Calculated properties

an extra Zn atom in amorphous SrTiO3, charge +2, mean over cells' lowest sites by DFT (r2SCAN) (remark: this method missed its lab check; a learned potential made the glass) → minimum interatomic distance to Zn 1.94 Å